F2 on Ru(0001) with every fcc hollow filled by H, coverage 0.99 per nm², reacted: split into HF (with H from the surface, unbound) and F (on Ru), 1 F-F bond opened by rev-vdW-DF2 → shortest bond from adsorbate F to surface H 0.95 Å
ClF3 on α-cristobalite SiO2(101) with 4.9 single silanols per nm², coverage 0.61 per nm², intact by rev-vdW-DF2//r2SCAN+rVV10 (remark: the same calculation in r2SCAN+rVV10 missed its lab check; at best metastable, as a reacted form is lower in r2SCAN+rVV10) → ΔE_ads (negative means binding) -0.64 eV
H-Si(111) surface with each top Si atom singly terminated, etch step (*Si)GeHF2 + HF(g) → *SiH + GeHF3(g) (HF breaking the last Ge-Si back bond), 1.15 nm² cell by HSE06-D3(BJ)//r2SCAN+rVV10 with a CCSD(T) cluster correction (remark: not checked against measurements) → adsorption energy of the pre-reaction complex (negative if exothermic) -0.30 eV, reaction energy ΔEr (free reactants → free products) -0.06 eV, ΔE (separated reactants → adsorbed products) -0.24 eV, energy required to desorb the volatile reaction product 0.18 eV
CuAl2 (copper dialuminide) (space group I4/mcm), vacancy-assisted indium migration, on Al's site, paired with a vacancy of Al by PBEsol on r2SCAN geometries (remark: not checked against measurements; activation energies built on it missed their lab check) → barrier to migration parallel to the (110) plane 0.84 eV, Em (3D), upper bound 1.19 eV, highest saddle-point energy for solute jumps, relative to the most stable solute–vacancy pair 0.91 eV
cubic Y2O3 (space group Ia-3), As on Y's site, on the 8a site with 6 O neighbours at a mean 2.28 Å by DD-RSH-CAM → distance between As and its nearest neighbor O in the +2 charge state 1.88 Å, off-center distance of the As dopant, charge state +2 0.00 Å, distance between As and its nearest neighbor O in the 0 charge state 1.82 Å, off-center distance of the As dopant, charge state 0 0.47 Å, distance between As and its nearest neighbor O in the -2 charge state 2.12 Å, off-center distance of the As dopant, charge state -2 1.00 Å
gas-phase dissociation AlH2(hmds)⁻ → AlH(hmds)⁻ + H, hmds: bis(trimethylsilyl)amido by ωB97M-V//ωB97X-D3(BJ) (remark: not checked against measurements) → energy of dissociation at 0 K 2.46 eV
I2 stacking fault on (0001) in a random wurtzite Al0.667In0.333N alloy, without segregation by PBEsol on r2SCAN geometries (remark: the same calculation in r2SCAN missed its lab check; one plane may not have kept its fault) → fault energy per unit area 93.0 mJ/m²
2H-WS2 (space group P63/mmc), vacancy of S next to interstitial H, 2H polytype, at the measured lattice, charge +1, C3v symmetry, atom: the defect's H, with 3 W as neighbours by r2SCAN meta-GGA → on-site IFC along the stiffest principal axis (rest of the lattice fixed) 4.53 eV/Å², self-force constant along the middle principal axis with the rest of the lattice frozen 2.57 eV/Å², self-force constant along the softest principal axis with the rest of the lattice frozen 2.49 eV/Å², ΔZPE (H − D, harmonic approximation) 50 meV
monoclinic zirconia (space group P21/c), Sn_Zr, charge +1, spin 1/2, about C1 symmetry, nucleus: O with 1 Sn at 2.17 Å and 2 Zr at 2.22 to 2.27 Å, with the most spin by HSE06 hybrid DFT → smallest-magnitude principal value of the ¹⁷O hyperfine tensor 73.0 MHz, oxygen-17 hyperfine interaction tensor eigenvalue with the middle absolute value 75.4 MHz, largest-magnitude principal value of the ¹⁷O hyperfine tensor -290 MHz, core correction A1c to the ¹⁷O Fermi-contact hyperfine coupling 104 MHz
amorphous Al2O3 with 7.2 OH per 100 Å² of surface, reaction O-H* + HfCp2Me2 → O-Hf(C5H5)Me2* + CpH (HfCp2Me2 = bis(cyclopentadienyl)dimethylhafnium), 1.11 nm² cell by rev-vdW-DF2//r2SCAN+rVV10 (remark: r2SCAN+rVV10 missed its lab check on barriers; a lower path may exist; includes a surface proton's move; one patch of a glass that a learned potential made; the slab has a lower form) → energy barrier with respect to the adsorbed state 0.76 eV
amorphous mixed oxide of indium, gallium and zinc in the atomic proportions 2:1:1, O atom (bonded to 2 In and 1 Ga; 3.41 Å from the defect) at interstitial H (charge -1; as a hydroxyl; nearest metals Zn at 2.3 Å, In at 2.6 Å, In at 2.7 Å, In at 3.0 Å and In at 3.0 Å) by r2SCAN meta-GGA (remark: such values missed their lab check; a learned potential made the glass; it may ionize in a larger cell; metals trap two of the electrons, and in HSE06 such forms are almost never as stable as charge +1) → ¹⁷O quadrupolar coupling constant C_Q 5.27 MHz, electric-field-gradient (EFG) asymmetry η 0.72
wurtzite Al0.67Sc0.33N with Mg on 6.25% of the cation sites and compensating vacancies on 2.08% of the N sites, stress-free, one quasi-random Al29Sc16Mg3N47 cell, single domain by DFT (PBEsol) (remark: the same calculation in r2SCAN+rVV10 missed its lab check) → piezoelectric coefficient d33 39.1 pm/V, piezoelectric coefficient d31 -13.4 pm/V, piezoelectric coefficient d15 -2.9 pm/V, film piezoelectric modulus d33,f under substrate clamping, along c 18.20 pm/V
HfZrO4 (space group Pc), W on Hf's site, net spin 0 μB at charge +2 and 1 μB at charge +1 by HISS (remark: from an extrapolated curve; such barriers missed their lab check, and real ones can be far lower) → classical thermal barrier for electron capture from the 1D configuration-coordinate model, starting charge state +2 1.11 eV
the reaction OC(O)C(O)O* → OC(O)CO* + O* on Cu(111) by harmonic transition-state theory on optB88-vdW//rev-vdW-DF2 (remark: the same calculation in rev-vdW-DF2 missed its lab check on barriers) → log10 of the rate constant of the forward reaction in s⁻¹ at 200 °C 0.1, log10 of the rate constant of the forward reaction in s⁻¹ at 300 °C 2.3, log10 of the rate constant of the forward reaction in s⁻¹ at 400 °C 3.9, log10(k_rev/s⁻¹) at 300 °C, per site at unit coverages 9.8
AlN(0001) with 3/4 ML NH2 and 1/4 ML NH3 on the top-layer Al atoms, reaction NH2* + AcOH → OAc* + NH3 (AcOH = acetic acid), 1.00 nm² cell by r2SCAN+rVV10 (remark: the polar slab has an unscreened field) → interatomic distance across the newly formed Al–O bond in the relaxed product 1.84 Å
gas-phase dissociative electron attachment e⁻ + GeMe2I2 → GeMeI2⁻ + CH3 by PBE0-D3(BJ)//ωB97X-D3(BJ) (remark: not checked against measurements) → thermodynamic threshold (T = 0 K) 0.11 eV